Computed values

[DFT (r2SCAN)] 4H-silicon carbide, S_C–O_i center, 4H, q = 0, C site (4 × Si at 1.89 Å): Si Bader charge (mean of 2 atoms, 3.7 Å from defect centre) = 2.72 e, Bader charge of one C atom 3.8 Å from the defect center = -2.74 e, Si Bader charge (mean of 2 atoms, 4.3 Å from defect centre) = 2.76 e